Computed values

| compound | space group | method | result |
|---|---|---|---|
| Cs2LiTlF6 | Fm-3m | r2SCAN meta-GGA | static permittivity 11.7 |
| MgScS2 | R-3m | r2SCAN meta-GGA | least plasma energy over polarisations 2.68 eV; share of sunlight that a flat surface absorbs 62 %; plasmonic quality −ε1/ε2 at 633 nm 0.00; reflectance at 633 nm 16 %; transmittance of daylight through a film 10 nm thick 88 %; contrast of the reflectance between polarisations at 633 nm 4 points |